According to phonons at Γ and the response to a field (r2SCAN+rVV10), Bi2SnTe4 [R-3m] (temperature: 600, bands: hse06, carriers: holes, doping: 19) has a static permittivity, as AMSET was given it of 96.4 and a polar phonon's effective energy of 16 meV.